* monoclinic Zr2TiSSe5 (Cm, monoclinic), under an applied pressure of 2 GPa: r²SCAN+D3(BJ)-ATM (remark: doubtful: the gap is so narrow that the bands may be crossed or inverted) theoretical band gap 0.14 eV
* orthorhombic Zr2AuAg (Pmm2, orthorhombic), fixed Zr2AuZn cell: HSE theoretical band gap 0.00 eV
* cubic As4SiS8 (F-43m, cubic), under an applied pressure of 1 GPa: r²SCAN (remark: without LO-TO splitting) highest zone-center phonon frequency 479 cm⁻¹
* orthorhombic PtPd2 (Cmcm, orthorhombic), uniaxial strain ε = -4.5% along [001]: r²SCAN+SOC theoretical band gap 0.00 eV
* tetragonal TiCu3S4 (I-42m, tetragonal): GGA-PBEsol (remark: without LO-TO splitting) highest zone-center phonon frequency 400 cm⁻¹
* monoclinic CoPt2Ni (P2/m, monoclinic), (001) plane strained biaxially by -1.2%: GGA-PBEsol theoretical band gap 0.00 eV
* monoclinic AgP3O6 (P2/m, monoclinic): HSE theoretical band gap 2.09 eV
* orthorhombic ZrAgPdAu (Pmmm, orthorhombic): MGGAC density of states within about 0.2 eV of the Fermi level 0.683 states/eV per atom, mean Fermi velocity 4.441 10⁵ m/s
* NbNiAs (P-62m): HSE theoretical band gap 0.00 eV
* Cs2Rb6Te3Se (Fmm2): SevenNet-0 (machine-learned potential) volume 52.8 Å³ per atom
* tetragonal BaZn2AgGa (I4mm, tetragonal): HSE formation energy -0.26 eV per atom
* CoRu7 (Fm-3m): SOGGA Poisson's ratio (Hill average) 0.236, longitudinal speed of sound in a polycrystal 7.198 km/s, transverse speed of sound in a polycrystal 4.229 km/s, elastic Debye temperature 595.3 K
* orthorhombic Ta3Rh5 (Amm2, orthorhombic): r²SCAN+SOC formation energy -0.52 eV per atom
* tetragonal CdCu4 (I4/m, tetragonal): AM05 formation energy 0.06 eV per atom
* Sr2FeAuP2 (P-6m2): PET-OMat-S (machine-learned potential) (remark: not the ground state) shear modulus (Hill average) 33.19 GPa, Young's modulus (Hill average) 81.79 GPa, elastic constant C11 108.0 GPa, elastic constant C12 37.07 GPa, elastic constant C13 21.68 GPa, elastic constant C33 86.93 GPa
* rhombohedral ordered Ga0.5Al0.5P (R3m, rhombohedral), (0001) plane strained biaxially by +1.5%: PET-OMAD-S (machine-learned potential) lowest optical phonon at the zone centre (negative if imaginary) 88.11 cm⁻¹